{"formula": "zinc blende SiC", "case": "Mo in an interstitial position (Mo(i))", "xc": "DD-RSH-CAM", "remark": "a lower state may be missing; this method missed its lab check on levels", "zero-phonon energy for electron capture at a centre of charge +2 [eV]": 1.50, "Franck–Condon shift for electron capture at charge +2 [eV]": 0.75, "⟨ħω⟩ (e⁻ capture, initial q = +2) [meV]": 55, "HR factor S, lower limit (e⁻ capture, charge state +2)": 13.6, "classical barrier for electron capture by multiphonon emission at a center of charge +2 [eV]": 0.18, "peak photon energy emitted if electron capture by the +2 charge state is radiative [eV]": 0.74}
{"formula": "Mn substituting for Al at the coincidence interface of NiAl(110) with O-terminated α-quartz SiO2(0001)", "case": "one solute atom per 1.74 nm², matched at 15:8 surface cells, rotated by 30°, SiO2 strained by 2.9% and 0.8%", "xc": "r²SCAN", "remark": "not checked against measurements; an idealized interface, with no sites tried inside the SiO2; the partner has distorted", "energy of the solute at its most stable segregation site minus that on a substitutional site in bulk NiAl [eV]": -0.48}
{"formula": "Cu", "sg": "#225", "case": "pair of substitutional Al and Ru atoms on the Cu sublattice, 108-site cell, d_pair = 3.55 Å, site-to-site distance 3.57 Å, 4 host neighbors in common", "xc": "RPBE on rescaled r2SCAN geometries", "remark": "the same calculation in r2SCAN missed its lab check on indium's pairs in Cu and Ag", "binding energy (positive for attraction) [eV]": 0.049}
{"formula": "ordered Hf0.5Zr0.5O2", "sg": "#7", "case": "Ge substitutional on Hf (Ge(Hf)), polar orthorhombic phase, Hf and Zr in alternate (001) planes, charge -1, spin 1/2, about C1 symmetry, nucleus: Zr with 7 O at 2.06 to 2.29 Å, 3.45 Å from the atom with the most spin", "xc": "HSE06", "remark": "this charge is never the stable one; the isotropic part is numerically unsure by about 3 MHz; the isotropic part lacks core polarization", "isotropic component of the ⁹¹Zr hyperfine tensor [MHz]": -3.98}
{"formula": "amorphous In-Ga-Zn-O (In:Ga:Zn = 1:3:2)", "case": "Ga atom (bonded to 4 O; 2.98 Å from the defect) at interstitial H (charge -1; as a hydroxyl; nearest metals Ga at 2.3 Å, Zn at 2.5 Å, Ga at 2.8 Å, Zn at 2.8 Å and Ga at 2.9 Å)", "xc": "r²SCAN", "remark": "such values missed their lab check; a learned potential made the glass; metals trap two of the electrons, and in HSE06 such forms are almost never as stable as charge +1", "⁷¹Ga quadrupole coupling C_Q (eQV_zz/h) [MHz]": 19.1, "asymmetry ηQ of the quadrupole coupling tensor": 0.21}
{"formula": "amorphous In-Ga-Zn-O (In:Ga:Zn = 3:1:1)", "case": "O atom (bonded to 2 In, 1 Ga and 1 Zn at 1.87 to 2.40 Å), pristine structure from quench run 1", "xc": "r²SCAN", "remark": "such values missed their lab check; a learned potential made the glass", "NQCC C_Q for ¹⁷O [MHz]": -3.02, "asymmetry ηQ of the quadrupole coupling tensor": 0.81}
{"formula": "monoclinic (P21/c) Hf0.5Zr0.5O2", "case": "clamped to the polar phase's (101) plane at +3% biaxial strain, in its own lowest orientation, one quasi-random Hf16Zr16O64 cell", "xc": "HSE06 on r2SCAN+rVV10 geometries", "remark": "not checked against measurements", "computed band gap Eg [eV]": 5.80}
{"formula": "Me2O adsorbed on α-cristobalite SiO2(101) with 4.9 single silanols per nm²", "case": "associative (non-dissociative) adsorption at 0.61 nm⁻²", "xc": "r2SCAN+rVV10", "d_min(H···O) for O-H···O hydrogen bonds donated by the surface [Å]": 1.68, "maximum change in C–O bond length upon adsorption [Å]": 0.020}
{"formula": "OSG (SiCOH) with a Si-CH2-Si to Si-O-Si ratio of 1:3 (Si32C16O48H32 cell)", "case": "reaction Si-O + NH3 → Si-NH2 + H-O of one molecule with one Si-O bond, for one 1.62 Å Si–O bond selected for low product energy, attacked Si coordinated by 4 O, leaving O by 2 Si, Si–O–Si angle 131°", "xc": "PBE0-D3(BJ) on r2SCAN+rVV10 geometries", "remark": "barely checked against measurements; the glass is a bond-switching model; probably about 0.2 eV too low, to judge by coupled cluster on molecules", "TS energy (relative to the isolated molecule and bare glass) [eV]": 2.45, "activation barrier ΔE‡ referenced to the molecule's most stable precursor state at the bond [eV]": 2.92}
{"formula": "amorphous TiO2 surface with an OH density of 4.1 nm⁻²", "case": "reaction [C4H12NSi]* + Ru(tmm)(CO)3 → [C4H12NSi]Ru(tmm)(CO)2* + CO (Ru(tmm)(CO)3 = tricarbonyl(trimethylenemethane)ruthenium) at a full inhibitor layer of bis(dimethylamino)dimethylsilane (bound by SiMe2(NMe2)2 + H* → SiC4H12N* + C2H7N; 2.0 per nm²), 1.46 nm² surface unit cell, gas-phase pressure of 10 Pa", "xc": "transition-state theory on HSE06-D3(BJ)//r2SCAN+rVV10", "remark": "not checked against measurements; an unconfirmed saddle; one patch of a glass that a learned potential made; with estimated vibrations", "log10(k/s⁻¹) from the adsorbed state at 250 °C": -6.2}
{"formula": "amorphous Ga2O3", "case": "Ga atom (bonded to 4 O; 3.52 Å from the defect) at an O vacancy holding one H (charge -1; as H on metal; the missing O was bonded to 3 Ga; nearest metals Ga at 1.3 Å, Ga at 1.6 Å, Ga at 2.6 Å, Ga at 3.5 Å and Ga at 3.5 Å)", "xc": "r²SCAN", "remark": "not checked against measurements; a learned potential made the glass; metals trap two of the electrons, and in HSE06 such forms are almost never as stable as charge +1; without the cell's charged background, about 0.2 eV higher per unit of positive charge; with the core hole its sign may differ", "initial-state chemical shift of the Ga 1s binding energy from its mean in the defect-free film [eV]": 0.27, "ΔEB(Ga 1s, initial state) with respect to the same site in the defect-free cell [eV]": 0.02}
{"formula": "H at an interstitial site in amorphous In-Ga-Zn oxide (In:Ga:Zn = 1:1:4 at. ratio)", "case": "156-atom supercell, sample 1", "xc": "r²SCAN", "remark": "a learned potential made the glass; the activation energy is too high, to judge by measurements", "long-range Em from the lowest-energy site in the +1 charge state [eV]": 1.20}
{"formula": "CuAu-ordered Ga0.5Al0.5As", "case": "C substitutional on As (C(As)), atomically ordered alloy", "xc": "DD-RSH-CAM", "remark": "this method missed its lab check", "highest stable charge state [e]": 0.00, "lower end of the stable charge-state range [e]": -1}
{"formula": "reaction acac* → CH3C(O)CHC(CH2)O* + H* on Al/Sc-terminated Al3Sc(111)", "case": "acac: acetylacetonate", "xc": "r2SCAN+rVV10//rev-vdW-DF2", "remark": "the same calculation in rev-vdW-DF2 missed its lab check", "forward barrier Ea,fwd, referenced to the adsorbed reactant [eV]": 0.78}
{"formula": "bare (-111) surface of monoclinic ZrO2", "case": "ligand transfer O* + SOCl2 → O-SOCl* + Cl*, which hands Cl to a top Zr atom (originally bonded to 6 O), in-plane supercell area: 1.33 nm2", "xc": "ωB97M-V//r2SCAN+rVV10", "remark": "not checked against measurements; the ligand ends on another atom", "energy barrier from the adsorbed state [eV]": 0.10, "transition-state energy relative to the separated reactants [eV]": -1.10, "reverse activation energy [eV]": 2.40, "overall activation barrier (maximum energy increase from any state to a subsequent one) [eV]": 0.10}
{"formula": "isolated neutral Cl–Mo atom pair", "case": "lowest electronic state found, classical scattering, repulsive part of the potential, Cl projectile on a stationary Mo target, lab-frame energy", "xc": "scalar-relativistic r2SCAN", "remark": "not checked against measurements", "nuclear stopping cross-section Sn(E) at E = 137 eV [eV Å²]": 212, "nuclear stopping cross-section Sn(E) at E = 411 eV [eV Å²]": 389, "nuclear stopping cross-section Sn(E) at E = 1369 eV [eV Å²]": 659, "nuclear stopping cross-section Sn(E) at E = 4108 eV [eV Å²]": 950}
{"formula": "H-containing amorphous SiBCN (8 at.% H, simulated as Si28B24N54C8H10)", "case": "one N2 molecule, bottleneck of one cell, d(center–nearest atom) = 1.69 Å in the unperturbed host, guest–host d_min = 1.77 Å for N···H", "xc": "PBE0-D3(BJ) on r2SCAN+rVV10 geometries", "remark": "not checked against measurements; the glass is a bond-switching model; for the intact gas, which may also react with the glass; what the saddle joins is unconfirmed; the top is approximate, as no saddle converged", "activation energy for permeation, from the gas phase to the top of the easiest path through the glass [eV]": 0.68, "energy barrier for diffusion along the easiest path through the glass (highest point minus lowest-energy site) [eV]": 1.01}
{"formula": "adsorbed AlF on Mo(110)", "xc": "rev-vdW-DF2", "ΔZPE_ads [eV]": 0.04, "q_ads (Bader) [e]": 0.32, "Δφ on adsorption at 1.12 nm² per adsorbate [eV]": 0.54, "highest harmonic wavenumber of the adsorbate [cm^-1]": 810}
{"formula": "aqueous half-reaction [RuO3(OH)(H2O)] + e⁻ ⇌ [RuO3(OH)(H2O)]⁻", "xc": "ωB97M-V/SMD//B3LYP-D4 with 12 explicit outer waters", "remark": "the method's mean absolute error on like measurements is 0.19 V; spin-contaminated", "standard reduction potential vs. SHE [V]": 1.55}
{"formula": "an isolated pair of neutral B and Ta atoms", "case": "lowest electronic state found, spin-unrestricted", "xc": "scalar-relativistic LDA", "remark": "unlike r2SCAN's", "number of excess majority-spin electrons at a distance of 1.4 Å": 0.00, "number of excess majority-spin electrons at a distance of 1.8 Å": 2}
{"formula": "the gas-phase dissociation RuO2Cl2⁺ → RuOCl2⁺ + O", "xc": "ωB97M-V//ωB97X-D3(BJ)", "remark": "not checked against measurements", "energy change on dissociation at 0 K [eV]": 2.93}
{"formula": "vacancy-compensated Ba-doped Pca2₁ Hf0.5Zr0.5O2, Ba on 3.12% of cation sites and vacancies on 1.56% of O sites", "case": "biaxially strained (-1%) (001) film, one Zr16Hf15BaO63 special quasi-random supercell, monodomain state, direction 1 the long axis and direction 3 the polar axis, with P measured from fluorite", "xc": "r²SCAN", "remark": "not checked against measurements", "piezoelectric coefficient e33 [C/m²]": -1.05, "piezoelectric coefficient e31 [C/m²]": -1.35, "piezoelectric coefficient e32 [C/m²]": -1.74, "piezoelectric coefficient e15 [C/m²]": -0.19, "piezoelectric coefficient e24 [C/m²]": 0.67}
{"formula": "an isolated pair of neutral Zr and Bi atoms", "case": "lowest electronic state found, spin-unrestricted", "xc": "scalar-relativistic CCSD(T)", "remark": "less sure, as one determinant describes the pair poorly; unlike r2SCAN's", "number of excess majority-spin electrons at a distance of 1.8 Å": 1}
{"formula": "a-HfO2/a-In3GaZn2O8 interface with a nearby oxygen vacancy", "case": "mixed Ga/In/Zn coordination (1/2/1), 6.4 Å inside a-In3GaZn2O8 from interface 1", "xc": "r²SCAN", "remark": "one site in one model; not converged with the cell's size; a lower structure may be missing; the same calculation in HSE06 missed its lab check", "effective correlation energy U for defect charge q = +1 [eV]": -1.56}
{"formula": "removal of one neutral chlorine atom from gaseous IrCl3(NH2)⁻ to leave IrCl2(NH2)⁻", "xc": "ωB97M-V//ωB97X-D3(BJ)", "remark": "not checked against measurements; a ground state's spin is unsure", "energy change on dissociation at 0 K [eV]": 3.82}
{"formula": "amorphous In-Ga-Zn-O (In:Ga:Zn = 2:1:1)", "case": "O atom (bonded to 3 In and 1 Ga; 3.46 Å from the defect) at interstitial H (charge -1; as a hydroxyl; nearest metals Ga at 2.5 Å, Ga at 2.6 Å, In at 2.7 Å, In at 2.7 Å and In at 2.8 Å)", "xc": "HSE06 on r2SCAN geometries", "remark": "such values missed their lab check; a learned potential made the glass; metals trap two of the electrons, and in HSE06 such forms are almost never as stable as charge +1; includes a lasting rearrangement of the glass", "NQCC C_Q for ¹⁷O [MHz]": 3.18}
{"formula": "regular O atom near the interface of HfO2/SiO2 on Si(001)", "case": "1.3 Å into the amorphous SiO2 from interface 1, the upper (001) face of Si against SiO2, total charge +1, reaction: H in a bond of the channel → H on the interface's O", "xc": "HISS", "remark": "one path at one site in one model; not checked against measurements", "reverse activation energy [eV]": 1.60}
{"formula": "clean TiN (100) facet", "case": "imidazole adsorbed, 1.16 nm² periodic slab model", "xc": "r2SCAN+rVV10", "remark": "its electronic state is in doubt", "change in surface dipole moment per simulation cell upon adsorption (positive when its positive end faces outward) [e Å]": 0.80, "Φ(with adsorbate) − Φ(without adsorbate) [eV]": -1.25, "zero-point energy (ZPE) contribution to the adsorption energy [eV]": 0.04, "harmonic entropy change of adsorption, ΔS_ads(250 °C, 1 bar) [J/(mol K)]": -162}
{"formula": "gaseous SiHI2", "case": "name: diiodosilyl radical", "xc": "r2SCAN-D4//ωB97X-D3(BJ)", "remark": "not checked against measurements", "VIE [eV]": 8.18, "vertical electron affinity [eV]": 1.69, "adiabatic EA [eV]": 2.59, "E(neutral) − E(anion) at the anion's equilibrium geometry [eV]": 3.05}
{"formula": "Si-terminated IrSi(011) with adsorbed cyclo[CH(SiH2)CHCHCHCH] (axes b < a < c)", "xc": "r2SCAN+rVV10//rev-vdW-DF2", "remark": "the same calculation in rev-vdW-DF2 missed its lab check", "energy of formation from SiH4(g), CH4(g) and H2(g) [eV]": 3.53}
{"formula": "reaction Rh(acac)* + H* → Rh* + Hacac* on Al/Rh-terminated RhAl(110)", "case": "Hacac: acetylacetone (enol), acac: acetylacetonate", "xc": "harmonic transition-state theory on RPBE//rev-vdW-DF2", "remark": "a much lower path may exist; an earlier saddle may be higher", "log10 k_fwd (s⁻¹ per site, unit coverages) at 200 °C": 1.0, "log10 k_fwd (s⁻¹ per site, unit coverages) at 300 °C": 2.9, "log10 k_fwd (s⁻¹ per site, unit coverages) at 400 °C": 4.3, "log10 of the site-normalized backward rate constant in s⁻¹ at unit coverages, 300 °C": 13.1}
{"formula": "O-intercalated hcp Ru(10-10) / hcp Ru(10-10) junction at 6.9 O atoms per nm²", "case": "bottom-up layer sequence, 0° between close-packed rows", "xc": "r2SCAN + Landauer transport", "remark": "this method missed its lab check on sharp joins of pure metals; an idealized interface", "Sharvin-corrected specific resistance [fΩ m²]": 0.702, "mean electron reflectance [%]": 49.8, "area-normalised Landauer conductance, G/A [×10¹⁵ S/m²]": 0.7098}